When a Zn atom (neighbours O at 1.87, 1.89 and 1.97 Å; nearest metal Ga at 2.95 Å; 2.3 Å from the defect) at an O vacancy (charge +2; the missing O was bonded to 1 In, 1 Ga and 1 Zn; nearest metals Zn at 2.3 Å, Zn at 2.8 Å, Ga at 3.0 Å, Ga at 3.0 Å and In at 3.2 Å) in amorphous InGaZnO4 (cooled at 3 K/ps) is calculated with r²SCAN (remark: such values missed their lab check; a learned potential made the glass), the quadrupole coupling C_Q of ⁶⁷Zn is 54.8 MHz and the field-gradient asymmetry η is 0.34.